Simulation summary

amorphous Ga2O3, O atom (neighbours Ga at 1.85 Å (which has 4 O), Ga at 1.90 Å (5 O), Ga at 1.99 Å (4 O); H at 2.21 Å; 2.22 Å from the defect) at interstitial H (charge -1; as H on metal; nearest metals Ga at 1.6 Å, Ga at 1.7 Å, Ga at 2.5 Å, Ga at 2.6 Å and Ga at 3.2 Å) / r²SCAN ΔSCF (remark: not checked against measurements; a learned potential made the glass; usually not the lowest form at this charge; without the cell's charged background, about 0.2 eV higher per unit of positive charge) / O 1s chemical shift in binding energy, referenced to the average of all O sites in the defect-free film -0.29 eV
a-HfO2/a-Al2O3 stack, O atom (bonded to 1 Al at 1.76 Å and 3 Hf at 1.98 to 2.77 Å; 2.2 Å from the defect's centre; 0.3 Å into the amorphous HfO2 from the interface) at an O vacancy (charge 0; 0.5 Å into the amorphous Al2O3 from the interface) in a stack / PBEsol ΔSCF on HSE06 geometries (remark: atoms' shifts narrowly missed their lab check; one small model of the interface) / ΔEB(O 1s) referenced to the average line position inside the a-HfO2 layer without the defect 0.54 eV / O 1s initial-state shift with respect to the average binding energy in the interior of the amorphous HfO2 without the defect 0.24 eV / final-state contribution to the O 1s core-level shift relative to the mean line inside defect-free amorphous HfO2 0.30 eV
a-Al2O3/a-InGaZn4O7 stack, O atom (bonded to 2 Al at 1.78 to 1.81 Å and 1 Zn at 2.20 Å; 4.1 Å from the defect's centre; 0.6 Å into the amorphous Al2O3 from the interface) at an O vacancy with 2 N in place of 2 O beside it (charge +3; spin moment 1 μB; 1.3 Å into the amorphous Al2O3 from the interface) in a stack / r²SCAN ΔSCF on HSE06 geometries (remark: atoms' shifts narrowly missed their lab check; one small model of the interface; the mean of any spin-split line; includes a wider rearrangement of the stack; atoms move off their sites; includes this model's interface dipole) / ΔEB(O 1s) referenced to the average line position inside the a-InGaZn4O7 layer without the defect 0.97 eV
baddeleyite-type HfO2, Hf-site Al complexed with a H interstitial, charge 0, atom: O with 3 Hf at 2.05 to 2.11 Å, 2.9 Å from the defect / PBEsol ΔSCF on r²SCAN geometries (remark: such values missed their lab check) / oxygen 1s core-electron binding energy minus its value at the same site in the defect-free lattice -0.60 eV / O 1s BE shift referenced to the mean over O sites in the pristine host -0.36 eV
HfO2/SiO2/(001) Si heterostructure, O atom (bonded to 2 Si at 1.64 to 1.68 Å with an angle of 126°; 2.7 Å from the defect's centre; 1.8 Å into the amorphous SiO2 from the SiO2/HfO2 interface nearest the channel's lower face) at an O vacancy (charge 0; 1.3 Å into the amorphous SiO2 from the Si/SiO2 interface at the channel's lower face) in a stack / PBEsol ΔSCF on HSE06 geometries (remark: atoms' shifts narrowly missed their lab check; one small model of the interface) / O 1s CLS vs. the same atom with the defect absent -0.44 eV / initial-state contribution to the O 1s core-level shift relative to the same atom without the defect -0.08 eV / screening part of the defect-induced O 1s core-level shift (same atom, with vs. without the defect) -0.36 eV
a-HfO2/1L-MoS2 heterostructure, O atom (bonded to 3 Hf at 2.00 to 2.30 Å; 3.5 Å from the defect's centre; 6.7 Å into the amorphous HfO2 from the interface) at an O vacancy (charge +2; 6.1 Å into the amorphous HfO2 from the interface) in a stack / r²SCAN ΔSCF on HSE06+D3(BJ) geometries (remark: atoms' shifts narrowly missed their lab check; one small model of the interface; includes a wider rearrangement of the stack) / O 1s CLS vs. the same atom with the defect absent 0.88 eV
β-Si3N4(0001) with 6.0 NH2 and 6.0 NH per nm², O atom (in a molecule with no bond to the surface; bonded to C; accepting an H bond from N) of intact adsorbed acetic acid, coverage 0.67 per nm² / HSE06 ΔSCF on r²SCAN+rVV10 geometries (remark: not checked against measurements) / O 1s CLS vs. C-bonded O in gas-phase AcOH -2.38 eV
amorphous 2:1:1 indium-gallium-zinc oxide, O atom (of a hydroxyl; neighbours Zn at 2.02 Å (which has 4 O), Zn at 2.09 Å (5 O), In at 2.17 Å (6 O); H at 0.996 Å; 1.0 Å from the defect) at interstitial H (charge +1; as a hydroxyl; nearest metals Zn at 2.4 Å, In at 2.6 Å, Zn at 2.6 Å, Ga at 2.7 Å and In at 2.8 Å) / r²SCAN ΔSCF (remark: a learned potential made the glass; includes a lasting rearrangement of the glass; without the cell's charged background, about 0.2 eV higher per unit of positive charge) / O 1s chemical shift in binding energy, referenced to the average of all O sites in the defect-free film 1.03 eV
monoclinic ZrO2, O-site N complexed with a missing O atom, charge -1, on the O site with 4 Zr at 2.15 to 2.27 Å, atom: O with 3 Zr at 2.03 to 2.17 Å and 1 N at 2.58 Å, 2.6 Å from the defect / PBEsol ΔSCF on r²SCAN geometries (remark: such values missed their lab check) / oxygen 1s core-electron binding energy minus its value at the same site in the defect-free lattice -0.35 eV / O 1s BE shift referenced to the mean over O sites in the pristine host -0.58 eV
hydroxyl-terminated α-Al2O3(0001) at a bridging OH coverage of 15.3 nm⁻², O atom (in a molecule with no bond to the surface; bonded to H and C; accepting 2 H bonds from O, donating an H bond to O) of intact adsorbed iPrOH, θ = 0.73 nm⁻² / r²SCAN ΔSCF on r²SCAN+rVV10 geometries (remark: not checked against measurements) / core-level O 1s binding-energy shift (relative to O bonded to H and C in gaseous iPrOH) -1.95 eV / initial-state part of the O 1s shift (relative to O bonded to H and C in gaseous iPrOH) -0.54 eV / final-state (screening) part of the O 1s shift (relative to O bonded to H and C in gaseous iPrOH) -1.41 eV
amorphous InGaZnO4 of low density (5.53 g/cm³), O atom (of a hydroxyl; neighbours Ga at 1.86 Å (which has 4 O), Ga at 1.90 Å (4 O); H at 1.033 Å; 1.03 Å from the defect) at interstitial H (charge +1; as a hydroxyl; nearest metals Ga at 2.3 Å, Ga at 2.3 Å, Zn at 2.5 Å, In at 2.9 Å and In at 3.0 Å) / r²SCAN ΔSCF (remark: a learned potential made the glass; includes a lasting rearrangement of the glass; without the cell's charged background, about 0.2 eV higher per unit of positive charge) / O 1s chemical shift in binding energy, referenced to the average of all O sites in the defect-free film 1.35 eV
bixbyite Sc2O3, O-site N complexed with a missing O atom, charge +1, atom: O with 4 Sc at 1.97 to 2.21 Å, 4.3 Å from the defect / HSE06 ΔSCF on r²SCAN geometries (remark: such values missed their lab check) / O 1s binding energy shift with respect to the pristine bulk 0.59 eV
silanol-terminated SiO2 (α-cristobalite, (101) face) with 4.9 single ≡Si–OH sites per nm², O atom (in Cl3HHfInO2; bonded to H and In; accepting an H bond from O) of the adsorbed product of the step In-O-H* + HfCl4 → In-O-HfCl3* + HCl (earlier: InMe3 binds at O-H and loses Me as CH4, then H2O replaces the grafted group's Me with OH, releasing CH4 (twice)), θ = 0.61 nm⁻² / HSE06 ΔSCF on r²SCAN+rVV10 geometries (remark: not checked against measurements; the product may have lower forms) / O 1s core-level shift with respect to O bound to 2 H atoms in gaseous H2O -2.20 eV
amorphous 1:2:1 indium-gallium-zinc oxide, O atom (neighbours Ga at 1.86 Å (which has 5 O), Zn at 1.91 Å (4 O), In at 2.06 Å (5 O); 2.53 Å from the defect) at an O vacancy (charge +2; the missing O was bonded to 1 In and 2 Ga; nearest metals In at 1.8 Å, Ga at 1.9 Å, Ga at 2.2 Å, Ga at 3.5 Å and Zn at 3.7 Å) / LAK ΔSCF on r²SCAN geometries (remark: not checked against measurements; a learned potential made the glass; includes a lasting rearrangement of the glass; without the cell's charged background, about 0.2 eV higher per unit of positive charge) / O 1s chemical shift in binding energy, referenced to the average of all O sites in the defect-free film -0.49 eV
Hf0.5Zr0.5O2/SiO2 on Si(001), O atom (bonded to 1 Si at 1.64 Å and 1 Hf at 1.96 Å with an angle of 127°; 2.0 Å into the amorphous SiO2 from the SiO2/Hf0.5Zr0.5O2 interface nearest the channel's upper face) in a stack / r²SCAN ΔSCF on HSE06 geometries (remark: atoms' shifts narrowly missed their lab check; one small model of the interface; a final state kept from drawing electrons into an empty level) / O 1s core-level shift relative to the mean binding energy inside the amorphous SiO2 on the channel's top face -0.77 eV
sinoite (Si2N2O), antisite O on the N sublattice complexed with a H interstitial, charge 0, atom: O with 2 Si at 1.63 Å, part of the defect / PBEsol ΔSCF on r²SCAN geometries (remark: such values missed their lab check) / O 1s binding energy shift with respect to the pristine bulk 0.26 eV
monoclinic-phase (001) HfO2 on top of a-SiO2, O atom (bonded to 4 Hf at 2.07 to 2.30 Å; 2.1 Å from the defect's centre; 5.2 Å into the monoclinic HfO2 from the interface) at interstitial H (charge -1; 4.5 Å into the monoclinic HfO2 from the interface) in a stack / HSE06 ΔSCF (remark: atoms' shifts narrowly missed their lab check; one small model of the interface) / O 1s CLS vs. the same atom with the defect absent -0.57 eV
bare Cu(111) surface, O atom (bonded to H, and to 3 Cu of the surface) of intact adsorbed OH, θ = 1.14 nm⁻² / PBEsol ΔSCF on r²SCAN+rVV10 geometries (remark: not checked against measurements) / shift in O 1s core ionisation energy (binding energy plus adsorbate-free surface work function) relative to oxygen attached to 2 H in H2O gas -3.69 eV
amorphous 1:3:2 indium-gallium-zinc oxide, O atom (of a hydroxyl; neighbours Ga at 1.90 Å (which has 4 O), Ga at 1.96 Å (4 O); H at 0.991 Å; 0.99 Å from the defect) at interstitial H (charge -1; as a hydroxyl; nearest metals Ga at 2.4 Å, Ga at 2.5 Å, Ga at 2.5 Å, Ga at 2.7 Å and In at 3.3 Å) / r²SCAN ΔSCF (remark: a learned potential made the glass; it may ionize in a larger cell; metals trap two of the electrons, and in HSE06 such forms are almost never as stable as charge +1; without the cell's charged background, about 0.2 eV higher per unit of positive charge) / O 1s chemical shift in binding energy, referenced to the average of all O sites in the defect-free film 1.31 eV
clean (111) facet of bixbyite-structured Y2O3, O atom (in C2H3O2; bonded to C, and to 2 Y of the surface) of reacted acetic acid (split into C2H3O2 (on Y) and H (on O)), θ = 0.52 nm⁻² / PBEsol ΔSCF on r²SCAN+rVV10 geometries (remark: not checked against measurements; other products may be lower) / O 1s CLS vs. C-bonded O in gas-phase AcOH -1.44 eV
amorphous 5:1:3 indium-gallium-zinc oxide, O atom (of a hydroxyl; neighbours In at 2.16 Å (which has 6 O), In at 2.17 Å (6 O), In at 2.38 Å (5 O); H at 1.003 Å; 1.0 Å from the defect) at interstitial H (charge +1; as a hydroxyl; nearest metals Zn at 2.4 Å, In at 2.7 Å, In at 2.9 Å, In at 2.9 Å and In at 2.9 Å) / HSE06 ΔSCF on r²SCAN geometries (remark: a learned potential made the glass; includes a lasting rearrangement of the glass; without the cell's charged background, about 0.2 eV higher per unit of positive charge) / O 1s chemical shift in binding energy, referenced to the average of all O sites in the defect-free film 0.68 eV
amorphous 3:1:2 indium-gallium-zinc oxide, O atom (of a hydroxyl; neighbours Zn at 1.99 Å (which has 4 O), Zn at 2.04 Å (3 O), In at 2.40 Å (6 O); H at 0.995 Å; 1.0 Å from the defect) at interstitial H (charge -1; as a hydroxyl; nearest metals Zn at 2.4 Å, Zn at 2.4 Å, Zn at 2.5 Å, In at 2.8 Å and In at 2.9 Å) / LAK ΔSCF on r²SCAN geometries (remark: a learned potential made the glass; metals trap two of the electrons, and in HSE06 such forms are almost never as stable as charge +1; without the cell's charged background, about 0.2 eV higher per unit of positive charge) / O 1s chemical shift in binding energy, referenced to the average of all O sites in the defect-free film 0.93 eV
monoclinic HfO2(010) between Mo(110) electrodes with 5.6 more O per nm², O atom (bonded to 1 Mo at 2.02 Å and 2 Hf at 2.04 to 2.05 Å; 1.9 Å into the monoclinic HfO2(010) from the electrode's outer plane) in a stack / PBEsol ΔSCF on r²SCAN geometries (remark: atoms' shifts narrowly missed their lab check; one small model of the interface; the shift's zero is unsure by a few tenths of an eV) / O 1s binding energy shift relative to the average in monoclinic HfO2(010) at 3 to 5.5 Å from the metal -0.51 eV / O 1s initial-state shift with respect to the average binding energy in monoclinic HfO2(010) at 3–5.5 Å from the metal -0.05 eV / final-state (screening) contribution to the O 1s binding energy shift with respect to the average in monoclinic HfO2(010) at 3–5.5 Å from the metal -0.46 eV
Ti3AlC(001)/a-HfO2/Ti3AlC(001) stack, O atom (bonded to 4 Hf at 2.09 to 2.55 Å and 1 Ti at 2.42 Å; 2.4 Å into the amorphous HfO2 from the electrode's outer plane) in a stack / LAK ΔSCF on r²SCAN geometries (remark: atoms' shifts narrowly missed their lab check; one small model of the interface; the stack's own moments are left out; the shift's zero is unsure by a few tenths of an eV) / O 1s core-electron binding energy shift (ΔCEBE), zeroed at the mean for amorphous HfO2 lying 3 to 5.5 Å from the metal 0.71 eV
clean CoSi2(111) with the surface stacking sequence Si/Co/Si, O atom (in OH; bonded to H, and to Si and Co of the surface) of reacted CF3COOH (split into OH (on Co and Si) and C2F3O (on Co and Si)), θ = 0.91 nm⁻² / r²SCAN ΔSCF on r²SCAN+rVV10 geometries (remark: not checked against measurements; other products may be lower) / XPS chemical shift of O 1s vs. O bonded to H and C in the free CF3COOH molecule, corrected by adding the adsorbate-free surface's work function -4.10 eV / initial-state part of the O 1s shift (relative to O bonded to H and C in gaseous CF3COOH, after adding the adsorbate-free surface's work function) -0.45 eV / final-state (screening) part of the O 1s shift (relative to O bonded to H and C in gaseous CF3COOH, after adding the adsorbate-free surface's work function) -3.65 eV
amorphous ZrO2 on amorphous Al2O3, O atom (bonded to 1 H at 1.00 Å and 2 Al at 1.80 to 1.82 Å; bonded to the added H; 2.9 Å into the amorphous Al2O3 from the interface) at interstitial H (charge +1; 2.2 Å into the amorphous Al2O3 from the interface) in a stack / HSE06 ΔSCF (remark: atoms' shifts narrowly missed their lab check; one small model of the interface; includes a wider rearrangement of the stack; includes this model's interface dipole) / ΔEB(O 1s) referenced to the average line position inside the a-ZrO2 layer without the defect 2.70 eV
hexagonal La2O3 (space group No. 164), missing O atom, charge 0, on the O site with 6 La at 2.73 Å, atom: O with 4 La at 2.34 to 2.44 Å, 5.1 Å from the defect / r²SCAN ΔSCF (remark: such values missed their lab check) / oxygen 1s core-electron binding energy minus its value at the same site in the defect-free lattice 0.04 eV / O 1s BE shift referenced to the mean over O sites in the pristine host 0.17 eV / initial-state contribution to the O 1s core-level shift relative to the same site in the perfect crystal 0.06 eV / ΔEB(O 1s) due to final-state effects (vs. the same site in the pristine host) -0.02 eV
Si4O5N2 on Si(001), O atom (bonded to 2 Si at 1.63 to 1.64 Å with an angle of 139°; 2.6 Å from the defect's centre; 1.4 Å into the amorphous Si4O5N2 from the interface) at an O vacancy (charge 0; 1.3 Å into the amorphous Si4O5N2 from the interface) in a stack / r²SCAN ΔSCF on HSE06 geometries (remark: atoms' shifts narrowly missed their lab check; one small model of the interface) / O 1s CLS vs. the same atom with the defect absent -0.28 eV
amorphous La2O3 on amorphous HfO2, O atom (bonded to 3 Hf at 2.05 to 2.10 Å; 1.5 Å into the amorphous HfO2 from the interface) in a stack / r²SCAN ΔSCF on HSE06 geometries (remark: atoms' shifts narrowly missed their lab check; one small model of the interface; includes this model's interface dipole) / ΔBE(O 1s) vs. the amorphous La2O3 interior mean 1.23 eV
amorphous In-Ga oxide (In:Ga = 1:5), O atom (neighbours Ga at 1.86 Å (which has 4 O), Ga at 1.88 Å (4 O), Ga at 1.96 Å (3 O); 2.9 Å from the defect) at an O vacancy (charge 0; the missing O was bonded to 3 Ga; nearest metals Ga at 1.4 Å, Ga at 1.5 Å, Ga at 2.3 Å, Ga at 2.7 Å and Ga at 3.4 Å) / HSE06 ΔSCF on r²SCAN geometries (remark: not checked against measurements; a learned potential made the glass; includes a lasting rearrangement of the glass) / O 1s chemical shift in binding energy, referenced to the average of all O sites in the defect-free film 0.67 eV
SiO2/strained-Si0.75Ge0.25(001) (in-plane lattice constant of Si), O atom (bonded to 1 H at 1.00 Å and 2 Si at 1.82 to 1.83 Å; bonded to the added H; at the interface) at interstitial H (charge +1; 1.0 Å into the amorphous SiO2 from the interface) in a stack / HSE06 ΔSCF (remark: atoms' shifts narrowly missed their lab check; one small model of the interface; the alloy is an ordered stand-in) / O 1s CLS vs. the same atom with the defect absent 2.92 eV
orthorhombic Hf0.5Zr0.5O2 between W(001) electrodes, O atom (bonded to 1 Hf at 2.10 Å and 2 Zr at 2.12 to 2.17 Å; 3.9 Å into the orthorhombic Hf0.5Zr0.5O2 from the electrode's outer plane that the polarization points away from) in a stack / r²SCAN ΔSCF (remark: atoms' shifts narrowly missed their lab check; one small model of the interface; the shift's zero is unsure by a few tenths of an eV) / O 1s core-electron binding-energy shift ΔEb against the average of the orthorhombic Hf0.5Zr0.5O2 region 3–5.5 Å from the metal -0.50 eV